Simulation summary

- La₂AuGe₂ in No. 12: r²SCAN formation energy per atom -0.92 eV atom⁻¹
- CaCrFeP₂ in No. 119: r²SCAN formation energy per atom -0.74 eV atom⁻¹
- CsLi₂(OH)₃ in No. 11: r²SCAN formation energy per atom -1.58 eV atom⁻¹
- ThMnPN in No. 129: r²SCAN formation energy per atom -1.47 eV atom⁻¹
- Ba₃InGaSi₂ in No. 44: r²SCAN formation energy per atom -0.53 eV atom⁻¹
- NaPu₄Br₁₀ in No. 87: r2SCAN+U formation energy per atom -1.94 eV atom⁻¹
- SrFe₅P₃ in No. 63: r²SCAN formation energy per atom -0.49 eV atom⁻¹
- Fr₂IF in No. 129: r2SCAN+rVV10 formation energy per atom -2.27 eV atom⁻¹
- Sc₂Rh₅B₂P in No. 127: r²SCAN formation energy per atom -0.91 eV atom⁻¹
- TmNi₂Si₂ in No. 139: r²SCAN formation energy per atom -0.88 eV atom⁻¹
- GdNi₅Si₃ in No. 62: r²SCAN formation energy per atom -0.69 eV atom⁻¹
- DyCd₃ in No. 63: r²SCAN formation energy per atom -0.33 eV atom⁻¹
- BaSn2P2 in R-3m: r2SCAN+rVV10 formation energy per atom -0.61 eV atom⁻¹
- Ca₈Ga₂Si in No. 12: r²SCAN formation energy per atom -0.34 eV atom⁻¹
- YIr3B4 in P63/m: r²SCAN formation energy per atom -0.55 eV atom⁻¹
- ordered Hf₀.₈Ti₀.₂N in No. 166: r²SCAN formation energy per atom -1.88 eV atom⁻¹
- La₄Ga₂Si₅ in No. 10: r²SCAN formation energy per atom -0.70 eV atom⁻¹
- Tl₄Pu₃TiS₈ in No. 166: r2SCAN+rVV10 formation energy per atom -1.41 eV atom⁻¹
- Ca₂Cu₂ThS₅ in No. 12: r²SCAN formation energy per atom -1.70 eV atom⁻¹
- ZrSbSe₄ in No. 12: r2SCAN+rVV10 formation energy per atom -0.86 eV atom⁻¹
- Rb₂Si₂S₅ in No. 15: r2SCAN+rVV10 formation energy per atom -1.18 eV atom⁻¹
- La₆CuGa in No. 139: r²SCAN formation energy per atom -0.18 eV atom⁻¹
- Fr3Ir2O6 in R-3: r²SCAN formation energy per atom -1.20 eV atom⁻¹
- Ba7PdBi2O2 in I4/mmm: r2SCAN+rVV10 formation energy per atom -1.51 eV atom⁻¹
- Li₂Pb₉(P₄O₁₃)₂(P₂O₇)₂ in No. 2: r²SCAN formation energy per atom -2.19 eV atom⁻¹
- Ba₇RhAu₄ in No. 8: r²SCAN formation energy per atom -0.57 eV atom⁻¹
- Mg₃In in No. 139: r²SCAN formation energy per atom -0.10 eV atom⁻¹
- K₂UW₂O₁₀ in No. 62: r²SCAN formation energy per atom -2.65 eV atom⁻¹
- Ca6Bi3As in P21/c: r2SCAN+rVV10 formation energy per atom -1.08 eV atom⁻¹
- Cu6Ga6Sn in Immm: r²SCAN formation energy per atom -0.01 eV atom⁻¹
- Ti₂NiAu in No. 99: r²SCAN formation energy per atom -0.37 eV atom⁻¹
- Zr₅Ru₆Ga in No. 71: r²SCAN formation energy per atom -0.70 eV atom⁻¹